DFT results

Compound  Symmetry  System  experimental value  Theory  Remark  Result
Fe6Cu3PdNi2  P4/mmm  -  -  BLYP  -  magnetic moment per atom 1.5 μB per atom
ordered Al0.75Ga0.25O  C2, No. 5  +2% isotropic strain within the (001) plane  -  vdW-DF3-opt2  doubtful  electron effective mass 0.94 m_e
Cr1 O2 Sn1  P63/mmc, No. 194  up-down-up-down spin configuration  -  AM05  -  largest local magnetic moment (spin contribution) 2.835 μB; E − E(FM start) 3.374 meV per Cr atom
Bi2 Sn1 Zn1  Pmmn, No. 59  -  -  DFT (r2SCAN)  -  enthalpy of formation 0.2 eV/atom
Nb2Fe3Mo  R-3m  -  -  OFR2  doubtful: it includes the strain energy of another functional's geometry  enthalpy of formation 0.0 eV/atom
C2H9N4O4Bi  Cc  -  -  SevenNet-0+D3(BJ) (machine-learned potential)  without LO-TO splitting  maximum zone-center phonon frequency (no LO-TO splitting) 3337 cm-1
Fe2 Mo1 Pt3  P4/mmm, No. 123  -1.6% isotropic strain within the (001) plane  -  PBEsol+DMFT  -  maximum dynamically screened moment of a d shell in the paramagnetic state 2.473 μB; largest instantaneous d-shell magnetic moment 2.738 μB
Cd1 Pb2 S3  I4/mmm, No. 139  (110) plane strained biaxially by +1.5%, remaining dimensions unchanged  -  DSH  -  computed lowest direct band-gap energy E_dir 1.684 eV
Al2 Au1 Ni3  P6/mmm, No. 191  cell parameters taken from Ni3AuIn2  -  DFT (r2SCAN)  -  nearest-neighbor distance averaged over all atoms 2.594 Å; ⟨d⟩ from the Al site to its 9 NNs 2.748 Å
Cl8 K1 Li2 Pb2  P-1, No. 2  -  -  AM05  -  computed bandgap 0.0 eV
Co2 Nb1 Ta3 W2  Pmm2, No. 25  -  -  MACE-MPA-0 (machine-learned potential)  -  lowest optical phonon frequency at Γ (imaginary shown as negative) 82.26 cm-1
1T-HfTe2  -  uniaxial strain ∥ [11-20]: -1.6%  -  DFT (LDA)  -  volume per atom 28 A^3/atom
C6H3Br3  C2/c  -  -  M06-2X  -  computed bandgap 6.8 eV
Hg3 Se3 Te1 Zn1  Pmm2, No. 25  -  -  DFT (PBEsol)  -  calculated density 7.473 g/cm^3; nearest-neighbor distance averaged over all atoms 2.615 Å; lattice parameter a 4.303 Å; cell length b 4.338 Å; unit-cell parameter c 12.28 Å; ⟨d⟩ from the Hg site to its 4 NNs 2.683 Å
Nb8 Ta1 Zr3  R3m, No. 160  +1% isotropic strain within the (10-10) plane  -  DFT (PBEsol)  -  mean density of states in a window of roughly ±0.4 eV centred on EF 1.430 states/eV per atom; strain energy Es 1.980 meV atom⁻¹; average in-plane stress (tensile positive) 1.635 GPa
Ir2 Sb2 Ta1 Y1  Pmn21, No. 31  -  -  r2SCAN+rVV10  doubtful: it includes the strain energy of another functional's geometry  enthalpy of formation -0.9 eV/atom
Cd1 Cu2 S4 Si1  Pmn21, No. 31  +1.5% isotropic strain within the (010) plane  unstrained Cd1 Cu2 S4 Si1 (orthorhombic, Pmn21): band gap = 2.45 eV  hybrid DFT (HSE06)  -  computed lowest direct band-gap energy E_dir 2.252 eV; strain energy Es 3.459 meV atom⁻¹; average in-plane stress (tensile positive) 1.937 GPa
In7As5Sb2  R3m  -  -  DFT (PBEsol)  -  computed bandgap 0.0 eV
S1 Se3 Ta1 W1  P-3m1, No. 164  -  -  r2SCAN+D3(BJ)-ATM+SOC  -  mean density of states in a window of roughly ±0.4 eV centred on EF 0.306 states/eV per atom
Sn2Sb2Te3S2  Cm  -4.5% biaxial strain in the (100) plane  -  DFT (r2SCAN)  -  longest Sn bond length in the first coordination shell 3.435 Å; relative change in the (100) interplanar spacing 1.215 %
ordered In0.5Ga0.5As  Cmmm, No. 65  -  -  DFT (PBEsol)  -  volume per atom 20 A^3/atom
CH3Cl3Sn  Pnma, No. 62  shear strain of +2.4% between the [001] and [010] directions  -  HSE06+D3(BJ)  -  electron effective mass 0.70 m_e
Ga1 Sb4 Sc3 Se4 Te8  Pm, No. 6  -  -  HSE06+D3(BJ)  -  computed bandgap 0.0 eV
H1 N1 Sr2  Fd-3m, No. 227  cell parameters taken from Sr2NF  -  DFT (r2SCAN)  -  electron effective mass 0.70 m_e
Bi5 Hg2 In1  Cm, No. 8  -  -  DFT (PBEsol)  -  mean density of states in a window of roughly ±0.2 eV centred on EF 0.473 states/eV per atom
Au1 I5 Na4  R-3m, No. 166  -  -  DFT (r2SCAN)  -  hole effective mass (harmonic mean over directions) 0.967 m_e
SiTe  Cmc21  +0.75% uniaxial strain along [001]  -  rev-vdW-DF2  -  computed lowest direct band-gap energy E_dir 0.440 eV
AuSi4Sb2  C2/m  +1% biaxial strain in the (001) plane  -  hybrid DFT (HSE06)  -  volume per atom 22 A^3/atom
AlB2-type MnB2  -  -  -  MACE-MPA-0 (machine-learned potential)  not the ground state; doubtful: it relaxed to a cell whose proportions differ from the given one's by over 8%  Hill shear modulus 169.8 GPa; aggregate Young's modulus Y (VRH) 414.4 GPa; elastic stiffness constant C11 567.4 GPa; elastic stiffness constant C12 188.8 GPa; elastic stiffness constant C13 147.9 GPa; elastic stiffness constant C33 275.8 GPa
hcp Ar  P63/mmc  at 2 GPa  -  r2SCAN+rVV10  -  volume per atom 28 A^3/atom
PrAuAl3  I4mm  -  -  PET-OMat-S (machine-learned potential)  -  bulk modulus K 86 GPa
As4 Ge1 Mg1 Si1 Zn1  I-4, No. 82  ε = +2.4% along [110], all other strain components zero  -  MS1  -  computed lowest direct band-gap energy E_dir 1.206 eV